formula	space group	functional	nearest neighbours (Te–O) [Å]	nearest neighbours (Ir–O) [Å]	nearest neighbours (Sr–O) [Å]
IrSrTeO₆	P3̄1c	r2SCAN	1.95	2.00	2.53